[hybrid DFT (HSE06)] interstitial oxygen close to the interface of amorphous Al2O3 with the (001) face of In2O3 in the bixbyite structure, 0.0 Å into the amorphous Al2O3 from interface 2, bonded to 2 Al + 1 O at charge +2, bonded to 4 In at charge -2, Fermi level at the VBM of bixbyite In2O3, against O2 molecules (remark: one site in one model; not converged with the cell's size; not checked against measurements): formation energy for a defect charge of +2 = -1.38 eV
[rev-vdW-DF2] SiH3SiH2SiH2 adsorbed on Si-terminated C54-TiSi2(111) precovered with 1.7 C6H6 per nm², 1.82 nm² cell (remark: this method missed its lab check on clean surfaces; an adsorbed state may be short-lived): formation energy relative to SiH4(g) and H2(g) = -0.98 eV